DFT results

Rh in Fm-3m, No. 225, (111) cleavage through a layer of substitutional Fe on Rh sites, 4.0 Fe per nm² or 1 per 4 primitive cells of the plane, neutral cell, cut between atomic planes 2.19 Å apart, with Fe in the crystal before cleaving by r2SCAN meta-GGA (remark: r2SCAN probably overstates the clean faces' magnetism) -> QTAIM atomic charge q(Fe) 0.80 e, d_min(Fe-Rh) 2.671 Å, local magnetic moment on Fe 3.42 μB, out-of-plane expansion at the sheet 0.01 Å